Mg2BO3F (R-3c) | HSE06 | compression modulus 81 GPa
orthorhombic Fe₂Pd₃Ni₃ (Pmmm, #47), under biaxial strain of -3% in the (001) plane, other dimensions fixed | HSE06 | net magnetization 1.30 μ_B/atom
orthorhombic IrCuO₄ (Cmmm, #65) | PBEsol | N(E) within ~0.2 eV of EF 0.702 states/eV per atom | spin polarization P close to the Fermi level 20.99 % | maximum site-projected spin moment 0.109 μ_B
orthorhombic Ti₄CdAu (Pmmn, #59) | MACE-MPA-0 (machine-learned potential) | formation enthalpy -0.20 eV atom⁻¹
rhombohedral CH₆F₆N₃As (R-3m, #166) | rMGGAC | calculated lowest direct band-gap energy E_dir 4.517 eV
In2Cu3 (R-3m) | HSE12s | N(E) within ~0.2 eV of EF 0.317 states/eV per atom
NaYbO2 (R-3m) | HSE06 | effective mass of electrons 0.39 m_0
cubic VCo₃ (Pm-3m, #221), under biaxial strain of +3% in the (111) plane, other dimensions fixed | SCAN | N(E) within ~0.2 eV of EF 0.646 states/eV per atom | mean Fermi velocity ⟨vF⟩ 2.972 10⁵ m/s
orthorhombic Ni₄In (Imma, #74) | PET-OMat-S (machine-learned potential) | atomic volume 12.7 Å³ per atom
orthorhombic Hf₂OF₅ (Immm, #71) | PBEsol | N(E) within ~0.2 eV of EF 0.388 states/eV per atom
orthorhombic MnAg₅ (Cmmm, #65) | SevenNet-l3i5 (machine-learned potential) | atomic volume 17.7 Å³ per atom
monoclinic Co₈Pd₃ (C2/m, #12) | SevenNet-0 (machine-learned potential) | atomic volume 12.3 Å³ per atom
tetragonal Pb₂Mg₂SSe₃ (P4mm, #99), under biaxial strain of +3% in the (110) plane, other dimensions fixed | M06-SX | calculated lowest direct band-gap energy E_dir 1.858 eV
Ta2SnSi3C6 (P1) | HSE06 | atomic volume 12.7 Å³ per atom
orthorhombic Ta₃MoSe₆Te₂ (Pmm2, #25) | r2SCAN+D3(BJ) | formation enthalpy -0.72 eV atom⁻¹
orthorhombic CdCoF₅ (Immm, #71) | SevenNet-l3i5 (machine-learned potential) (remark: without LO-TO splitting) | top zone-centre optical mode 527 cm-1